Simulation summary

## VMn2Si in P4/mmm, #123, biaxially strained by -1.5% in the (001) plane
DFT-PBEsol results
out-of-plane strain ε⊥ for the (001) orientation: 1.325 %

## Fe4TiSi3 in P4/mmm, #123, biaxially strained by -1% in the (001) plane
DFT-r2SCAN results
out-of-plane strain ε⊥ for the (001) orientation: 0.594 %

## Ruddlesden-Popper Sr2TiO4, biaxially strained by +1.5% in the (001) plane
DFT-PBEsol results
out-of-plane strain ε⊥ for the (001) orientation: -0.968 %

## La4O3 in I4/mmm, #139, biaxially strained by +1% in the (001) plane
DFT-r2SCAN results
out-of-plane strain ε⊥ for the (001) orientation: -1.008 %

## Sm4SbSe3 in I4/mmm, #139, biaxially strained by -3% in the (001) plane
DFT-PBEsol results
out-of-plane strain ε⊥ for the (001) orientation: 0.213 %

## Ir12Co2Ni in I4/m, +0.8% biaxial strain in the (001) plane
DFT-PBEsol results
out-of-plane strain ε⊥ for the (001) orientation: -0.747 %

## RuPd3Ge2Si2 in P4mm, #99, biaxially strained by -0.75% in the (001) plane
DFT-PBEsol results
out-of-plane strain ε⊥ for the (001) orientation: 0.697 %

## Fe4CoGa5 in P4/mmm, #123, biaxially strained by -1% in the (001) plane
DFT-PBEsol results
out-of-plane strain ε⊥ for the (001) orientation: 1.241 %

## LaAgIn5 in P4/mmm, #123, biaxially strained by -1.5% in the (001) plane
DFT-r2SCAN results
out-of-plane strain ε⊥ for the (001) orientation: 1.681 %

## tetragonal Cu2CdGeSe4, biaxially strained by -2% in the (001) plane
DFT-r2SCAN results
out-of-plane strain ε⊥ for the (001) orientation: 2.660 %

## Hf3Ge2 in P4/mbm, #127, biaxially strained by -2.4% in the (001) plane
DFT-r2SCAN results
out-of-plane strain ε⊥ for the (001) orientation: 1.927 %

## TiVO4 in I-4m2, #119, biaxially strained by -1.5% in the (001) plane
DFT-r2SCAN results
out-of-plane strain ε⊥ for the (001) orientation: 2.659 %

## Li2MgSiS4 in I-4, +1% biaxial strain in the (001) plane
DFT-HSE06 results
out-of-plane strain ε⊥ for the (001) orientation: -1.299 %

## ordered BaMg0.75Zn0.25 in P4/mmm, #123, biaxially strained by +1.2% in the (001) plane
DFT-r2SCAN results
out-of-plane strain ε⊥ for the (001) orientation: -1.428 %

## Ba2IrO4 in I4/mmm, #139, biaxially strained by -1% in the (001) plane
DFT-r2SCAN results
out-of-plane strain ε⊥ for the (001) orientation: 0.633 %

## Rh8Au in I4/mmm, #139, biaxially strained by -3% in the (001) plane
DFT-r2SCAN results
out-of-plane strain ε⊥ for the (001) orientation: 3.014 %

## RhPd8 in I4/mmm, #139, biaxially strained by +0.75% in the (001) plane
DFT-r2SCAN results
out-of-plane strain ε⊥ for the (001) orientation: -1.089 %

## LaNiRhSn2 in P4/nmm, #129, biaxially strained by -3% in the (001) plane
DFT-r2SCAN results
out-of-plane strain ε⊥ for the (001) orientation: 3.379 %

## scheelite-type NaO4I in I41/a, #88, biaxially strained by +1% in the (001) plane
DFT-PBEsol results
out-of-plane strain ε⊥ for the (001) orientation: -0.731 %

## Pb2CdSSe2 in I4mm, #107, biaxially strained by -1.6% in the (001) plane
DFT-r2SCAN results
out-of-plane strain ε⊥ for the (001) orientation: 0.644 %

## Ca3ScAu4 in P4/mmm, -4.5% biaxial strain in the (001) plane
DFT-r2SCAN results
out-of-plane strain ε⊥ for the (001) orientation: 5.065 %

## MnFe2Ni in P4/mmm, #123, biaxially strained by -1.6% in the (001) plane
DFT-PBEsol results
remark: doubtful
out-of-plane strain ε⊥ for the (001) orientation: 1.533 %

## SrMoS4 in I41/amd, #141, biaxially strained by +1.5% in the (001) plane
DFT-HSE06 results
out-of-plane strain ε⊥ for the (001) orientation: -0.593 %

## UWN4 in P4/mmm, #123, biaxially strained by +1.5% in the (001) plane
DFT-r2SCAN results
out-of-plane strain ε⊥ for the (001) orientation: -0.707 %

## Co3Al4 in I4/mmm, #139, biaxially strained by -0.75% in the (001) plane
DFT-PBEsol results
out-of-plane strain ε⊥ for the (001) orientation: 0.910 %

## ordered Ge0.5Si0.5O2 in I41md, #109, biaxially strained by -3% in the (001) plane
DFT-r2SCAN results
out-of-plane strain ε⊥ for the (001) orientation: 1.873 %

## PdCu4 in P42/m, #84, biaxially strained by +2.4% in the (001) plane
DFT-r2SCAN results
out-of-plane strain ε⊥ for the (001) orientation: -3.631 %

## Fe3B in I-42m, #121, biaxially strained by -1.5% in the (001) plane
DFT-PBEsol results
out-of-plane strain ε⊥ for the (001) orientation: 1.029 %

## Hg2Zn5S7 in I-4m2, #119, biaxially strained by -3% in the (001) plane
DFT-HSE06 results
out-of-plane strain ε⊥ for the (001) orientation: 3.612 %

## TiNbSn2As2 in P4mm, #99, biaxially strained by +3% in the (001) plane
DFT-r2SCAN results
out-of-plane strain ε⊥ for the (001) orientation: -1.446 %

## HfSi5N8 in I-4, #82, biaxially strained by +3% in the (001) plane
DFT-HSE06 results
out-of-plane strain ε⊥ for the (001) orientation: -3.998 %

## SiC in P-4m2, #115, biaxially strained by -1% in the (001) plane
DFT-r2SCAN results
out-of-plane strain ε⊥ for the (001) orientation: 0.553 %